Computed values

bond-breaking step that turns adsorbed AlH(CH2CHCH2) into adsorbed Al(CH2CHCH2) plus hydrogen adatom on Al/Ni-terminated NiAl(110)
functional: harmonic transition-state theory on r2SCAN+rVV10//rev-vdW-DF2
remark: the same calculation in rev-vdW-DF2 missed its lab check on barriers
log10(k1/s⁻¹), forward step, T = 200 °C: 12.4
log10(k1/s⁻¹), forward step, T = 300 °C: 12.5
log10(k1/s⁻¹), forward step, T = 400 °C: 12.6
common logarithm of the rate constant of the back reaction in s⁻¹ per site, at 300 °C and unit coverages: 10.9

the reaction Nb(N(CH3)2)4* → Nb(N(CH3)2)3* + N(CH3)2* on Si-terminated NbSi2(10-12)
functional: harmonic transition-state theory on r2SCAN+rVV10//rev-vdW-DF2
remark: the same calculation in rev-vdW-DF2 missed its lab check on barriers
log10(k1/s⁻¹), forward step, T = 200 °C: 9.2
log10(k1/s⁻¹), forward step, T = 300 °C: 9.9
log10(k1/s⁻¹), forward step, T = 400 °C: 10.3
common logarithm of the rate constant of the back reaction in s⁻¹ per site, at 300 °C and unit coverages: -9.6

bond-breaking step that turns adsorbed CH4 into adsorbed CH3 plus hydrogen adatom on Hf/N-terminated HfN(100)
functional: harmonic transition-state theory on r2SCAN+rVV10//rev-vdW-DF2
remark: the same calculation in rev-vdW-DF2 missed its lab check on barriers; the program warned about an electronic state
log10(k1/s⁻¹), forward step, T = 200 °C: -0.3
log10(k1/s⁻¹), forward step, T = 300 °C: 1.7
log10(k1/s⁻¹), forward step, T = 400 °C: 3.2
common logarithm of the rate constant of the back reaction in s⁻¹ per site, at 300 °C and unit coverages: -3.5

the reaction MoF6* → MoF5* + F* on Mo/N-terminated β-Mo2N(001)
functional: harmonic transition-state theory on rev-vdW-DF2
remark: this method missed its lab check on barriers; the barrier may be too low, as DFT didn't follow the whole path
log10(k1/s⁻¹), forward step, T = 200 °C: 10.9
log10(k1/s⁻¹), forward step, T = 300 °C: 11.1
log10(k1/s⁻¹), forward step, T = 400 °C: 11.3
common logarithm of the rate constant of the back reaction in s⁻¹ per site, at 300 °C and unit coverages: -8.1
log10 γ at 300 °C, γ = reaction probability per gas-surface collision: 0.0

surface reaction SiClF* → SiF* + Cl* on the Si-terminated PtSi(011) surface (axes b < a < c)
functional: harmonic transition-state theory on optB88-vdW//rev-vdW-DF2
remark: the same calculation in rev-vdW-DF2 missed its lab check on barriers
log10(k1/s⁻¹), forward step, T = 200 °C: 7.5
log10(k1/s⁻¹), forward step, T = 300 °C: 8.4
log10(k1/s⁻¹), forward step, T = 400 °C: 9.0
common logarithm of the rate constant of the back reaction in s⁻¹ per site, at 300 °C and unit coverages: 5.4

C2(ads) → 2 C(ads) on Co(0001)
functional: harmonic transition-state theory on optB88-vdW//rev-vdW-DF2
remark: the same calculation in rev-vdW-DF2 missed its lab check on barriers
log10(k1/s⁻¹), forward step, T = 200 °C: -2.4
log10(k1/s⁻¹), forward step, T = 300 °C: 0.3
log10(k1/s⁻¹), forward step, T = 400 °C: 2.2
common logarithm of the rate constant of the back reaction in s⁻¹ per site, at 300 °C and unit coverages: 3.1

the reaction CHCCHCCH* + O* → CHCCHCC* + OH* on Ru(0001)
functional: harmonic transition-state theory on rev-vdW-DF2
remark: this method missed its lab check on barriers
lg(kf/s⁻¹) at 200 °C, site-normalised, unit coverages: -4.7
lg(kf/s⁻¹) at 300 °C, site-normalised, unit coverages: -1.5
lg(kf/s⁻¹) at 400 °C, site-normalised, unit coverages: 0.7
common logarithm of the rate constant of the back reaction in s⁻¹ per site, at 300 °C and unit coverages: 5.0

reaction Al(Me-amd)(CH3)* → Al(CH3)* + Me-amd* on Al-terminated θ-CuAl2(001), Me-amd: N,N'-dimethylacetamidinate
functional: harmonic transition-state theory on optB88-vdW//rev-vdW-DF2
remark: the same calculation in rev-vdW-DF2 missed its lab check on barriers
log10(k1/s⁻¹), forward step, T = 200 °C: 7.3
log10(k1/s⁻¹), forward step, T = 300 °C: 8.5
log10(k1/s⁻¹), forward step, T = 400 °C: 9.4
common logarithm of the rate constant of the back reaction in s⁻¹ per site, at 300 °C and unit coverages: 9.9